YPO2S (space group P3m1); PBEsol; E_f -1.79 eV/atom
Ba2AlBiO6 (space group Fm-3m); r²SCAN+rVV10; E_f -2.54 eV/atom